| crystal | space group | system | theory | remark | result |
|---|---|---|---|---|---|
| Ge2STe | #6 | - | HSE | doubtful | real refractive index (589 nm) 4.165 |
| Sn2Pd5Ag5 | #47 | 1 + 1 superlattice | GGA-PBEsol | doubtful | real refractive index (589 nm) 1.904 |
| BiAg2Sb | #28 | 2 + 2 superlattice | GGA-PBEsol | doubtful | real refractive index (589 nm) 1.896 |
| BaAu2Al2 | P4/nmm | - | rSCAN | doubtful | real refractive index (589 nm) 2.099 |
| Sn2HgCdSe2 | #49 | 1 + 1 superlattice | r²SCAN-L | doubtful | real refractive index (589 nm) 4.004 |
| GaCoMnMo | #216 | - | GGA-PBEsol | doubtful | real refractive index (589 nm) 5.718; imaginary part of the refractive index at 589 nm 3.886 |
| ZnMgSrBaSi2 | #25 | 1 + 1 superlattice | MN15-L | doubtful | real refractive index (589 nm) 3.956 |
| BaAu2AlGa | P21/m | 2 + 2 superlattice | OFR2 | doubtful | real refractive index (589 nm) 1.954 |
| Mn4Pt | #87 | - | GGA-PBEsol | not the ground state; doubtful | real refractive index (589 nm) 3.814; real refractive index (193 nm) 1.101 |
| RhMn3Ti2Zr2 | #99 | 2 + 2 superlattice | GGA-PBEsol | doubtful: two programs disagree under PBEsol | real refractive index (589 nm) 4.121; imaginary part of the refractive index at 589 nm 3.878 |
| CsCl-type WTa | - | - | GGA-PBEsol | doubtful: two programs disagree under PBEsol | real refractive index (589 nm) 2.814; imaginary part of the refractive index at 589 nm 2.895; imaginary part of the refractive index at 193 nm 3.601 |
| CoTa2 | #140 | - | r²SCAN | doubtful: two programs disagree under PBEsol | real refractive index (589 nm) 3.555; imaginary part of the refractive index at 589 nm 3.657; imaginary part of the refractive index at 193 nm 2.644 |